ScNi<sub>2</sub>Zn (space group Immm, #71) by GGA-PBEsol => highest zone-centre vibration of the computed cell 269.2 cm⁻¹
SrMg<sub>6</sub>In<sub>2</sub> (space group P4/mmm, #123) by TM => computed band gap 0.00 eV
HfZrSnS6 (space group Cm), +1% biaxial strain in the (001) plane by rVV10 => lowest optical phonon at the zone centre (negative if imaginary) 48.00 cm⁻¹
beta-Al<sub>2</sub>TiO<sub>5</sub> (space group Cmcm, #63), under uniaxial strain of -2% in the [001] direction by rigid-ion Morse (force field) (remark: doubtful: it relaxed to a cell whose proportions differ from the given one's by over 8%) => volume 10.1 Å³ per atom
ordered Sn<sub>0.75</sub>Ge<sub>0.25</sub>O<sub>2</sub> (space group Pmmm, #47) by r2SCANh => computed band gap 2.52 eV
WIr (space group P4/mmm, #123) by PET-OMAD-S (machine-learned potential) => bulk modulus 334 GPa
Ti<sub>4</sub>GeC<sub>2</sub>S (space group P-6m2, #187) by r²SCAN => formation energy -1.19 eV per atom
Ta2Nb7 (space group C2/m) by HSE => formation energy 0.00 eV per atom